Simulation summary

Q: What does r²SCAN give for diopside (CaMgSi$_2$O$_6$)?
A: The Ca-projected mean phonon frequency is 217 cm-1, the Mg-projected mean phonon frequency is 337 cm-1, the Si-projected mean phonon frequency is 588 cm-1 and the O-projected mean phonon frequency is 512 cm-1.